{"compound": "CuAgMnSbS₄", "space_group": "I4̄, No. 82", "method": "LDA", "DOS within ~0.4 eV of E_F [states/eV per atom]": 0.324, "spin polarization near E_F [%]": 47.32, "largest single-site spin moment (m_max) [μ_B]": 3.778}
{"compound": "FeCo₂Pt₆Ni₃", "space_group": "C2/m, No. 12", "method": "optB88-vdW", "DOS within ~0.4 eV of E_F [states/eV per atom]": 1.258, "spin polarization near E_F [%]": -56.20, "largest single-site spin moment (m_max) [μ_B]": 3.135}
{"compound": "Co₉Ni₂Ir", "space_group": "P6̄2m, No. 189", "method": "GGA-PBEsol", "DOS within ~0.4 eV of E_F [states/eV per atom]": 1.082, "spin polarization near E_F [%]": -31.00, "Voigt–Reuss–Hill shear modulus [GPa]": 115.5, "isotropic Young's modulus in the Voigt–Reuss–Hill (VRH) scheme [GPa]": 299.9, "highest Gamma-point phonon wavenumber of the calculated cell [1/cm]": 297.6, "largest single-site spin moment (m_max) [μ_B]": 1.692}
{"compound": "Y₂AlSi₂", "space_group": "C2/m, No. 12", "method": "r²SCAN-L", "DOS within ~0.4 eV of E_F [states/eV per atom]": 0.460}
{"compound": "Hf₂TaWS₄Se₄", "space_group": "C2/m, No. 12", "method": "vdW-DF", "DOS within ~0.4 eV of E_F [states/eV per atom]": 0.469}
{"compound": "Ta₂MoCu₆Al₃", "space_group": "Cmmm, No. 65", "method": "GGA-PBEsol", "DOS within ~0.4 eV of E_F [states/eV per atom]": 0.412, "Voigt–Reuss–Hill shear modulus [GPa]": 82.37, "isotropic Young's modulus in the Voigt–Reuss–Hill (VRH) scheme [GPa]": 213.3, "highest Gamma-point phonon wavenumber of the calculated cell [1/cm]": 357.6, "mixing enthalpy with respect to P4/mmm TaCu₂Al and P4/mmm MoCu₂Al [meV per atom]": -21.15, "Hill-averaged Poisson ratio": 0.295}
{"compound": "Mo₅Al", "space_group": "P2/m, No. 10", "method": "GGA-PBEsol", "DOS within ~0.4 eV of E_F [states/eV per atom]": 0.846}
{"compound": "Zr₅MoN₆", "space_group": "P6̄m2, No. 187", "method": "r²SCAN+SOC", "DOS within ~0.4 eV of E_F [states/eV per atom]": 0.410}
{"compound": "SrIrIn2", "space_group": "Cmcm", "method": "HSE", "DOS within ~0.4 eV of E_F [states/eV per atom]": 0.424}
{"compound": "ordered PbBe₂S₁.₅Se₁.₅", "space_group": "P3m1, No. 156", "method": "vdW-DF3-opt2", "DOS within ~0.4 eV of E_F [states/eV per atom]": 0.236}
{"compound": "CaZnGe", "space_group": "Cmcm, No. 63", "method": "HSE", "DOS within ~0.4 eV of E_F [states/eV per atom]": 0.169}
{"compound": "Ni₃PdZn₈", "space_group": "Pm3̄m, No. 221", "method": "LDA (VWN)", "remark": "doubtful", "DOS within ~0.4 eV of E_F [states/eV per atom]": 0.391}
{"compound": "ZrTa2AlC2", "space_group": "P63/mmc", "method": "LDA", "DOS within ~0.4 eV of E_F [states/eV per atom]": 0.286}
{"compound": "La₂NiPdMn₂Ge₄", "space_group": "C222, No. 21", "method": "LDA", "DOS within ~0.4 eV of E_F [states/eV per atom]": 0.788, "spin polarization near E_F [%]": -4.81, "largest single-site spin moment (m_max) [μ_B]": 2.911}
{"compound": "Ti₂TaV₃C₄", "space_group": "C2, No. 5", "method": "HSE", "DOS within ~0.4 eV of E_F [states/eV per atom]": 0.309, "highest Gamma-point phonon wavenumber of the calculated cell [1/cm]": 796.2, "mixing enthalpy with respect to Immm TiTa₂C₂ and Immm TiV₂C₂ [meV per atom]": 23.19}
{"compound": "Fe₆Co₃Ni", "space_group": "Amm2, No. 38", "method": "LDA", "DOS within ~0.4 eV of E_F [states/eV per atom]": 1.239, "spin polarization near E_F [%]": -31.20, "largest single-site spin moment (m_max) [μ_B]": 2.436}